Computed values

HSE06 gives Zr_La in Cu2La2O5 in Pbam, orthorhombic (1/8 substitution) a DOS near E_F (about ±0.4 eV) of 0.198 states/eV per atom. LDA predicts that GaHf2Zn3 in Fmmm, orthorhombic has a DOS near E_F (about ±0.4 eV) of 0.456 states/eV per atom. PBEsol gives CuGa2Zr6 in P31m, trigonal a DOS near E_F (about ±0.4 eV) of 1.118 states/eV per atom. r2SCAN+D3(BJ) gives AlN2Zr4 in Cmcm, orthorhombic a DOS near E_F (about ±0.4 eV) of 0.386 states/eV per atom. r2SCAN gives a substitutional vanadium impurity at the Ti site (next to 2 As, 3 Ga and 10 Ti) in As3Ga3Ti10 in P-62m, hexagonal (1/20 substitution) a DOS near E_F (about ±0.4 eV) of 0.685 states/eV per atom, a spin polarization around the Fermi energy of 4.88 % and a maximum site-projected spin moment of 1.563 Bohr magnetons. HSE06 gives Zn_Cu (site 2 of 2) in Cu2I3 in Cc, monoclinic (1/12 substitution) a DOS near E_F (about ±0.4 eV) of 0.652 states/eV per atom. HSE06 predicts that Zn_Nb (7-fold site) in Nb5Se4 in I4/m, tetragonal (1/15 substitution) has a DOS near E_F (about ±0.4 eV) of 0.351 states/eV per atom. HSE06 gives O_N (next to 2 Hf and 4 Ti) in Hf3N4Ti in P4/mmm, tetragonal (1/16 substitution) a DOS near E_F (about ±0.4 eV) of 0.292 states/eV per atom. PBEsol gives Al_Ni in AuBiNi in F-43m, cubic (1/8 substitution) (remark: doubtful) a DOS near E_F (about ±0.4 eV) of 0.505 states/eV per atom. HISS predicts that C_P (6-fold site) in Co6P4Ti in P-6m2, hexagonal (1/12 substitution) has a DOS near E_F (about ±0.4 eV) of 0.269 states/eV per atom. PBEsol gives Hg_Cu in CuLaO3 in R-3c, rhombohedral (1/8 substitution) a DOS near E_F (about ±0.4 eV) of 0.274 states/eV per atom. r2SCAN gives neutral S_Al in AlSZr3 in Cmcm, orthorhombic (calculated in a cell of 30 atoms) a DOS near E_F (about ±0.4 eV) of 0.571 states/eV per atom. HSE06 gives neutral Al_Co (site 2 of 3) in AlCoNb in Amm2, orthorhombic (calculated in a cell of 36 atoms) a DOS near E_F (about ±0.4 eV) of 0.570 states/eV per atom. TM gives Re substituting for Sn in ζ′-Au5Sn (1 in 4) a DOS near E_F (about ±0.4 eV) of 0.429 states/eV per atom. LDA predicts that a neutral Ag vacancy in Mg2AgGeTe4 in I-42m (32-atom cell) has a DOS near E_F (about ±0.4 eV) of 0.269 states/eV per atom. r2SCAN predicts that Ge2Mn in I4/mcm, tetragonal has a DOS near E_F (about ±0.4 eV) of 0.429 states/eV per atom, a spin polarization around the Fermi energy of -22.88 % and a maximum site-projected spin moment of 2.270 Bohr magnetons.